## cubic KMgF$_3$ (110) on tetragonal BaTiO$_3$ (110), fit 2
r2SCAN+rVV10 with HSE06 band edges results
valence band lineup (KMgF$_3$ measured from BaTiO$_3$): -3.21 eV
conduction band lineup (KMgF$_3$ measured from BaTiO$_3$): 3.30 eV

## cubic GaAs (100) on cubic AgBr (100)
r2SCAN+rVV10 with HSE06 band edges results
valence band lineup (GaAs measured from AgBr): 1.64 eV
conduction band lineup (GaAs measured from AgBr): 1.00 eV

## Fd-3m ZnGa2O4(100) on F-43m GaAs(100), fit 2
r2SCAN+rVV10 with HSE06 band edges results
valence band lineup (ZnGa$_2$O$_4$ measured from GaAs): -3.19 eV
conduction band lineup (ZnGa$_2$O$_4$ measured from GaAs): -0.0811 eV

## cubic GaAs (110) on orthorhombic OsAs$_2$ (001), fit 2
r2SCAN+rVV10 with HSE06 band edges results
valence band lineup (GaAs measured from OsAs$_2$): 0.104 eV
conduction band lineup (GaAs measured from OsAs$_2$): 0.155 eV

## tetragonal HfO$_2$ (101) on hexagonal GaN (10$\bar{1}$0), fit 2
r2SCAN+rVV10 with HSE06 band edges results
valence band lineup (HfO$_2$ measured from GaN): -2.30 eV
conduction band lineup (HfO$_2$ measured from GaN): 0.801 eV
measured: the interface of GaN with HfO2: valence band offset 0.5 eV (GaN's edge is the higher, ALD HfO2, XPS); the interface of HfO2 with GaN: conduction band offset 0.5 eV (in size)

## P3221 SiO2(01-11) on P63mc CdS(11-20)
r2SCAN+rVV10 with HSE06 band edges results
valence band lineup (SiO$_2$ measured from CdS): -2.11 eV
conduction band lineup (SiO$_2$ measured from CdS): 3.56 eV

## cubic SrO (100) on orthorhombic Bi$_2$TeO$_6$ (010)
r2SCAN+rVV10 with HSE06 band edges results
valence band lineup (SrO measured from Bi$_2$TeO$_6$): 0.174 eV
conduction band lineup (SrO measured from Bi$_2$TeO$_6$): 1.98 eV

## P42/nmc HfO2(101) on Fm-3m ZrO2(111)
r2SCAN+rVV10 with HSE06 band edges results
valence band lineup (HfO$_2$ measured from ZrO$_2$): -0.322 eV
conduction band lineup (HfO$_2$ measured from ZrO$_2$): 0.987 eV

## cubic NaF (100) on orthorhombic K$_2$S$_3$ (010)
r2SCAN+rVV10 with HSE06 band edges results
valence band lineup (NaF measured from K$_2$S$_3$): -4.25 eV
conduction band lineup (NaF measured from K$_2$S$_3$): 2.22 eV

## cubic AlP (110) on cubic PbS (100)
r2SCAN+rVV10 with HSE06 band edges results
valence band lineup (AlP measured from PbS): -0.543 eV
conduction band lineup (AlP measured from PbS): 1.28 eV

## orthorhombic SrSnO$_3$ (001) on cubic CdS (110)
r2SCAN+rVV10 with HSE06 band edges results
valence band lineup (SrSnO$_3$ measured from CdS): -1.34 eV
conduction band lineup (SrSnO$_3$ measured from CdS): 0.127 eV

## trigonal SiO$_2$ (10$\bar{1}$0) on orthorhombic YFeO$_3$ (110)
r2SCAN+rVV10 with HSE06 band edges results
valence band lineup (SiO$_2$ measured from YFeO$_3$): -1.48 eV
conduction band lineup (SiO$_2$ measured from YFeO$_3$): 2.76 eV